Calculated properties

amorphous InGaZnO4 of low density (5.53 g/cm³), O atom (bonded to 2 In and 1 Ga; 3.20 Å from the defect) at an O vacancy (charge 0; the missing O was bonded to 2 In, 1 Ga and 1 Zn; nearest metals Zn at 1.5 Å, Ga at 1.6 Å, In at 2.3 Å, In at 2.6 Å and Zn at 3.8 Å) | LAK on r2SCAN geometries (remark: such values missed their lab check; a learned potential made the glass) | quadrupole coupling C_Q of ¹⁷O: 3.09 MHz